Simulation summary

Compound, Symmetry, System, Method, Remark, Result
β-niobium subcarbide, -, +1.12% [112̄0]/[11̄00] shear strain, LDA, -, electronic density of states near the Fermi level (within about 0.2 eV) 0.453 states/eV per atom
beta-WB, Cmcm, -, LDA+SOC, -, electronic density of states near the Fermi level (within about 0.2 eV) 0.410 states/eV per atom; avg. Fermi velocity vF 6.225 10⁵ m/s
AlSrBa₂O, P4/mmm, keeping the Ba₂SrInO lattice, PBEsol, -, electronic density of states near the Fermi level (within about 0.2 eV) 0.739 states/eV per atom; isotropic shear modulus μ (Hill approximation) 21.31 GPa; modulus of elasticity (Hill average) 53.19 GPa; single-crystal elastic constant C11 59.45 GPa; single-crystal elastic constant C12 14.56 GPa; single-crystal elastic constant C13 27.49 GPa
HfPd₃, Pm3̄m, -, optB88-vdW, -, electronic density of states near the Fermi level (within about 0.2 eV) 0.365 states/eV per atom; avg. Fermi velocity vF 2.456 10⁵ m/s
Cd₂Co₂Ir₂ZrHf, P4̄m2, -, LDA, -, electronic density of states near the Fermi level (within about 0.2 eV) 0.399 states/eV per atom
cubic perovskite barium bismuthate, -, -, LAK, -, electronic density of states near the Fermi level (within about 0.2 eV) 0.156 states/eV per atom
PtW₃, Pm3̄n, -, PBEsol, -, electronic density of states near the Fermi level (within about 0.2 eV) 0.897 states/eV per atom
TiTeSe₂, Pm, uniaxial strain ε = +2.4% along [100], r2SCAN+D3(BJ), "doubtful: the average over energy may be far from the value at the Fermi level itself, and can even change the other way", electronic density of states near the Fermi level (within about 0.2 eV) 0.174 states/eV per atom
fluorite-type americium dioxide, -, -, r2SCAN-L, doubtful, electronic density of states near the Fermi level (within about 0.2 eV) 0.786 states/eV per atom; avg. Fermi velocity vF 2.225 10⁵ m/s; spin polarization near the Fermi level 100 %
IrLa₂Ge, P2₁/m, -, PBEsol, -, electronic density of states near the Fermi level (within about 0.2 eV) 0.871 states/eV per atom
NCl, Fm-3m, -, rMGGAC, -, electronic density of states near the Fermi level (within about 0.2 eV) 0.538 states/eV per atom; avg. Fermi velocity vF 11.73 10⁵ m/s
Sc5Bi4Se, I4/mmm, -, r²SCAN, -, electronic density of states near the Fermi level (within about 0.2 eV) 0.285 states/eV per atom
A15 tungsten, -, "+2% strain along [111], no Poisson relaxation", PBEsol, "doubtful: the average over energy may be far from the value at the Fermi level itself, and can even change the other way", electronic density of states near the Fermi level (within about 0.2 eV) 0.364 states/eV per atom
CuPd₂Ni₃, P3̄m1, pressure: 3 GPa, vdW-DF-C09, -, electronic density of states near the Fermi level (within about 0.2 eV) 1.463 states/eV per atom; spin polarization near the Fermi level -69.52 %; max. atomic spin moment ms 0.750 μB
SnCuPd₂, Pmmn, -, r²SCAN, -, electronic density of states near the Fermi level (within about 0.2 eV) 0.385 states/eV per atom; total-energy difference E − E_Pmma -61.51 meV per atom
Cu₆AgNi, P2/m, pressure: 5 GPa, HSE06, -, electronic density of states near the Fermi level (within about 0.2 eV) 0.233 states/eV per atom